Calculated properties

the gas-phase dissociative electron attachment e⁻ + BiF2 → BiF + F⁻
functional: ωB97M-V//ωB97X-D3(BJ)
remark: not checked against measurements
thermochemical onset at 0 K: 0.47 eV

the gas-phase dissociative electron attachment e⁻ + InCl2(dmp) → InCl(dmp) + Cl⁻, dmp: 3-dimethylaminopropyl
functional: B2GP-PLYP-D3(BJ)//ωB97X-D3(BJ)
remark: not checked against measurements
thermochemical onset at 0 K: 0.69 eV